Formula & Space group & Theory & Remark & Result \\
\hline
BaSrCa₂Bi₂O & I4mm & vdW-DF3-opt2 & - & hole effective mass (harmonic mean over directions) 0.176 mₑ; G_Hill 27.09 GPa; isotropic Young's modulus in the Voigt–Reuss–Hill (VRH) scheme 66.75 GPa; second-order elastic constant C11 82.86 GPa; second-order elastic constant C12 31.41 GPa \\
HgGa₂S₂Se₂ & C2 & TASK & - & hole effective mass (harmonic mean over directions) 0.441 mₑ \\
LiNbOsGe & F-43m & LDA & doubtful: the gap is so narrow that the bands may be inverted & hole effective mass (harmonic mean over directions) 0.470 mₑ \\
ZrRuTe & F-43m & AM05 & - & hole effective mass (harmonic mean over directions) 0.718 mₑ \\
LiIrS₂ & P-3m1 & PBEsol & - & hole effective mass (harmonic mean over directions) 0.743 mₑ; G_Hill 45.23 GPa; isotropic Young's modulus in the Voigt–Reuss–Hill (VRH) scheme 114.5 GPa; second-order elastic constant C11 204.5 GPa; second-order elastic constant C12 68.38 GPa \\
MgNb₂O₆ & C2/m & r2SCAN & - & hole effective mass (harmonic mean over directions) 2.385 mₑ \\
LiBeP & P4/nmm & LDA (VWN) & - & hole effective mass (harmonic mean over directions) 0.355 mₑ \\
YSc2Al2N5 & Cm & MVS & - & hole effective mass (harmonic mean over directions) 0.462 mₑ \\
CaMg₂BiAs & P3m1 & PBEsol & - & hole effective mass (harmonic mean over directions) 0.175 mₑ; G_Hill 29.12 GPa; isotropic Young's modulus in the Voigt–Reuss–Hill (VRH) scheme 71.78 GPa; second-order elastic constant C11 84.37 GPa; second-order elastic constant C12 31.74 GPa \\
YZnSbO & P4/nmm & r2SCAN & - & hole effective mass (harmonic mean over directions) 0.311 mₑ \\
CsK₄CuO₂Se & P4/mmm & r²SCAN+D3(BJ)-ATM & doubtful & hole effective mass (harmonic mean over directions) 3.664 mₑ \\
Cs₂PtI₂Br₂ & Pmm2 & PBEsol & doubtful & hole effective mass (harmonic mean over directions) 2.855 mₑ \\
AlSc₃O₆ & R3 & HLE16 & doubtful & hole effective mass (harmonic mean over directions) 2.028 mₑ \\
ordered HfS₁.₅Se₀.₅ & C2/m & rVV10 & - & hole effective mass (harmonic mean over directions) 0.327 mₑ; G_Hill 17.21 GPa; isotropic Young's modulus in the Voigt–Reuss–Hill (VRH) scheme 44.54 GPa; ν_VRH 0.294 \\
NbPtTl & F-43m & PBEsol & - & hole effective mass (harmonic mean over directions) 0.189 mₑ; G_Hill 54.57 GPa; isotropic Young's modulus in the Voigt–Reuss–Hill (VRH) scheme 147.3 GPa; second-order elastic constant C11 226.1 GPa; second-order elastic constant C12 131.9 GPa \\
InAl4P5 & R3m & SOGGA & - & hole effective mass (harmonic mean over directions) 0.362 mₑ \\
Y₄AlGa₃O₁₂ & P-1 & HISS & doubtful & hole effective mass (harmonic mean over directions) 2.677 mₑ \\
Rb₃CO₃F & P6₃/m & SG4 & doubtful & hole effective mass (harmonic mean over directions) 4.834 mₑ \\
NaLiIn₂O₄ & I-4 & LDA & doubtful & hole effective mass (harmonic mean over directions) 0.991 mₑ \\
SrS₃ & Pc & r2SCAN & - & hole effective mass (harmonic mean over directions) 0.950 mₑ; maximum zone-centre vibrational frequency of the computational cell 477.1 cm⁻¹ \\
Rb₂AgNbO₄ & I-4 & PBEsol & - & hole effective mass (harmonic mean over directions) 3.736 mₑ; maximum zone-centre vibrational frequency of the computational cell 788.5 cm⁻¹ \\
dolomite-type SrMgC₂O₆ & - & r2SCAN & doubtful & hole effective mass (harmonic mean over directions) 3.939 mₑ \\
BaSrAg2PAs & Imm2 & r2SCAN & - & hole effective mass (harmonic mean over directions) 0.082 mₑ; maximum zone-centre vibrational frequency of the computational cell 261.5 cm⁻¹; alloy formation enthalpy from the P-6m2 parent compounds Sr₂Ag₂PAs and Ba₂Ag₂PAs 10.11 meV atom⁻¹ \\
Lu₃Y₂GaN₆ & P-6m2 & r2SCAN & - & hole effective mass (harmonic mean over directions) 0.333 mₑ \\